Computed values

## CaAu2Cd5 in Immm, orthorhombic
r2SCAN results
calculated density: 9.25 g/cm³
E_compound − E_competing phases: 9 meV/atom
cohesive energy (E_coh): 2.13 eV/atom
D(EF): 0.38 per eV per atom